Simulation summary

polar Pca2₁ phase of ZrO2 with 3.12 cat.% Y and 3.12 cat.% V, σ = 0, single SQS configuration, Zr30YVO64 by r2SCAN (remark: not checked against measurements) → one third of the trace of the optical dielectric tensor 5.08
Ti (P63/mmc), O bound to a monovacancy, O coordination: 5 Ti, incl. E_f(vacancy), O source: O2 gas by r2SCAN+rVV10 on rescaled r2SCAN geometries (remark: not checked against measurements; a site further from the vacancy may bind it more) → solution energy E_sol excluding zero-point energy -3.73 eV, solution energy E_sol with r²SCAN ZPE -3.70 eV
gaseous Zr(NH2)2(NMe2)2, name: diamidobis(dimethylamido)zirconium by ωB97M-V//ωB97X-D3(BJ) → N 2p character of the orbital vacated on vertical ionization 72 %, H 1s character of the orbital vacated on vertical ionization 17 %, Zr 4d character of the orbital vacated on vertical ionization 7 %, r_rms of the orbital vacated on vertical ionisation 1.7 Å
NiAl (Pm-3m), random substitution of nickel by aluminum, concentration 6% on the nickel sublattice, 2.8 per 100 sites overall by PBEsol → rms displacement u_rms of atoms from their lattice sites 0.08 Å, largest principal strain against the perfect crystal at equal volume (in any cell, uncertain by up to 2 points) 0.2 %
amorphous Ga-Zn-O with Ga:Zn = 5:1, Ga atom (neighbours O at 1.92, 1.94, 1.96, 2.01 and 2.02 Å; nearest metal Ga at 3.00 Å; 3.81 Å from the defect) at an O vacancy (charge +1; the missing O was bonded to 2 Ga and 1 Zn; nearest metals Ga at 1.6 Å, Ga at 1.7 Å, Zn at 2.2 Å, Ga at 2.9 Å and Ga at 3.2 Å) by r2SCAN (remark: a learned potential made the glass; this form is never the stable one in HSE06) → s-channel spin population in the atom's projector augmented-wave sphere 0.004 electrons, spin-up minus spin-down p occupancy of the atom's PAW sphere 0.003 electrons, d component of the site-projected spin magnetisation (PAW sphere) 0.001 electrons
bixbyite In2O3 (Ia-3), aluminum incorporated on the indium sublattice, In position of site symmetry S6, defect charge +2, defect density 1E20/cm³, electron-phonon scattering not included by PBEsol (partly with r2SCAN force constants) + T-matrix and Boltzmann transport (remark: the same calculation in r2SCAN missed its lab check on dopants that give free carriers; the defect's scattering is probably a little low; rough, as an atom is too loosely held to be harmonic) → mean phonon-defect scattering rate at 0.5 THz (force-constant perturbation only) 0.19 ns⁻¹, mean phonon-defect scattering rate at 1 THz (force-constant perturbation only) 4.1 ns⁻¹, mean phonon-defect scattering rate at 1.5 THz (force-constant perturbation only) 38 ns⁻¹, mean phonon-defect scattering rate at 2 THz (force-constant perturbation only) 83 ns⁻¹, mean phonon-defect scattering rate at 3 THz (force-constant perturbation only) 110 ns⁻¹, mean phonon-defect scattering rate at 4 THz (force-constant perturbation only) 110 ns⁻¹
an O vacancy holding one H in amorphous In-Ga-Zn oxide (In:Ga:Zn = 2:3:1), Fermi level at the conduction band minimum, against ½O2 and ½H2 by HSE06 (relaxed in HSE06) (remark: a learned potential made the glass; not checked against measurements) → root-mean-square deviation of the formation energy from its site average, charge +1 0.45 eV
bare Ru(0001), inhibitor layer of butanoic acid (bound by nPrCOOH → C4H7O2* + ½ H2), 1.57 nm² cell by optB88-vdW//r2SCAN+rVV10 (remark: r2SCAN+rVV10 missed its lab check on layers' densities and losses) → ΔE per molecule added, θ = 0 → 0.6 nm⁻² -1.58 eV, ΔE per molecule added, θ = 0.6 → 1.3 nm⁻² -1.70 eV, ΔE per molecule added, θ = 1.3 → 1.9 nm⁻² -1.69 eV, ΔE per molecule added, θ = 1.9 → 2.5 nm⁻² -1.83 eV, ΔE per molecule added, θ = 2.5 → 3.8 nm⁻² -1.70 eV, ΔE per molecule added, θ = 3.8 → 4.4 nm⁻² -1.90 eV
Mo(110), with half a layer of O in threefold hollows (2×1), C atom (in CH3; bonded to 3 H, and to 3 Mo of the surface) of reacted HfCp2Me2 (split into C11H13Hf (on O) and CH3 (on Mo)), coverage 0.89 per nm² by PBEsol ΔSCF on r2SCAN+rVV10 geometries (remark: not checked against measurements; other products may be lower) → core-level C 1s binding-energy shift (relative to C bonded to 3 H and Hf in gaseous HfCp2Me2, after adding the adsorbate-free surface's work function) 0.61 eV
gaseous SnF(OH)3, name: fluorotrihydroxotin by ωB97M-V without VV10//ωB97X-D3(BJ) (remark: not checked against measurements) → static isotropic electronic polarizability α_iso 7.10 Å^3
formation of the TiHF⁺/H⁻ ion pair in electron collisions with free TiH2F molecules by B2GP-PLYP-D3(BJ)//ωB97X-D3(BJ) (remark: not checked against measurements) → thermodynamic energy threshold E_thr at 0 K 9.75 eV
anatase TiO2, germanium incorporated on the titanium sublattice by r2SCAN with HSE06 band edges (remark: the carriers may be the host's own; a charge may not be stable) → highest stable defect charge state 2 e
MgO, sodium incorporated on the magnesium sublattice paired with boron incorporated on the magnesium sublattice, Cs-symmetric defect, net charge 0 by r2SCAN → average distance between the defect B atom and 3 neighboring O atoms 1.408 Å, average distance between the defect Na atom and 3 neighboring O atoms 2.163 Å, net μ_spin 0 Bohr magnetons
SiClCH3 dissociation into CH3 and SiCl on the Si-terminated (011) surface of MnP-type RhSi (lattice axes b < a < c) by optB88-vdW//rev-vdW-DF2 (remark: the same calculation in rev-vdW-DF2 missed its lab check) → intrinsic activation energy of the surface step, from the adsorbed reactant 1.00 eV
GaN, boron incorporated on the gallium sublattice paired with boron incorporated on the gallium sublattice, charge +1, spin 1/2, about C1 symmetry, nucleus: Ga with 4 N at 1.91 to 2.01 Å, 2.01 Å from the atom with the most spin by HSE06 (remark: the isotropic part lacks core polarization) → smallest-magnitude principal value of the ⁶⁹Ga hyperfine tensor -83.2 MHz, ⁶⁹Ga principal hyperfine coupling constant (second largest in magnitude) -89.0 MHz, principal value of A(⁶⁹Ga) with the greatest magnitude -94.9 MHz
NH2/NH-terminated amorphous Si3N4 (4.3 NH2/nm², 4.3 NH/nm²), (cyclopentadienyl)trimethoxohafnium adsorbed on a full inhibitor layer of acetic acid (bound by AcOH + NH2* → C2H3O2* + NH3; 4.3 per nm²), 1.16 nm² surface unit cell, gas-phase pressure of 10 Pa by transition-state theory on rev-vdW-DF2//r2SCAN+rVV10 (remark: not checked against measurements; one patch of a glass that a learned potential made; the slab has a lower form; with estimated vibrations) → base-10 logarithm of the equilibrium fractional coverage of the intact adsorbate at 250 °C, without reactions -14.6
reaction Sn(SH)2(g) + e⁻ → Sn(SH)⁺(g) + SH(g) + 2e⁻ by CCSD(T)//ωB97X-D3(BJ) (remark: not checked against measurements) → thermodynamic energy threshold E_thr at 0 K 10.10 eV
Ruddlesden-Popper Sr4Ti3O10, (001) film at +1% biaxial strain, space group Fmm2 by DD-PBE0 on r2SCAN+rVV10 geometries (remark: not checked against measurements) → calculated energy gap 3.5 eV
LaB6 (Pm-3m), r2SCAN structure by r2SCAN+SOC → ρλ at constant λ 16.5 ×10⁻¹⁶ Ω m²
wurtzite GaN with Dy on 25% of the cation sites, stress-free, one quasi-random Ga36Dy12N48 cell, single domain by HSE06 (remark: the same calculation in r2SCAN+rVV10 missed its lab check) → d33 9.7 pm/V, d31 -4.3 pm/V, d15 -4.3 pm/V, d33,f (clamped film, along c) 5.86 pm/V
bare Cu(100), reaction MoO2Cl2 → MoO2Cl* + Cl* (dissociative adsorption), 1.01 nm² cell by RPBE//r2SCAN+rVV10 (remark: r2SCAN+rVV10 missed its lab check on barriers) → Ea from the adsorbed state 0.15 eV, ETS relative to separated reactants 0.18 eV, activation energy of the reverse reaction 0.15 eV
SrAg5 (P6/mmm), Fuchs–Sondheimer p = 0, no grain-boundary scattering, averaged over orientations by RPBE + a Boltzmann size-effect model (remark: not checked against measurements; its bulk resistivity comes from a calculation that missed its lab check) → square-wire resistivity at 295 K and 5 nm linewidth 36.9 μΩ cm, square-wire resistivity at 295 K and 10 nm linewidth 23.1 μΩ cm, square-wire resistivity at 295 K and 20 nm linewidth 16.0 μΩ cm, square-wire resistivity at 295 K and 50 nm linewidth 11.7 μΩ cm
m-ZrO2 (011) slab in vacuum (P21/c, 8 cation layers), adsorbate: O as peroxide, atoms added per face per cell: 1, cell area: 38 Å² by one-shot HSE06 on r2SCAN+rVV10 orbitals and geometries (remark: not checked against measurements; the k-mesh can miss a band edge) → EA (bulk band edge, mean of both faces) 2.67 eV
*H2O + *I → *HI + *OH on the mixed Ni/Si-terminated NiSi(111) surface by harmonic transition-state theory on rev-vdW-DF2 (remark: this method missed its lab check on barriers) → base-10 logarithm of the per-site forward rate constant in s⁻¹ at 200 °C and unit coverages 7.4, base-10 logarithm of the per-site forward rate constant in s⁻¹ at 300 °C and unit coverages 8.3, base-10 logarithm of the per-site forward rate constant in s⁻¹ at 400 °C and unit coverages 8.9, log10 kb (s⁻¹ per site, unit coverages) at 300 °C 10.7